Simulation summary

Ta5WAu2 (space group P-4m2) | hybrid DFT (HSE06) (remark: doubtful: it includes the strain energy of another functional's geometry) | alloy formation enthalpy from the Pm-3n parent compounds W3Au and Ta3Au 4.119 meV atom⁻¹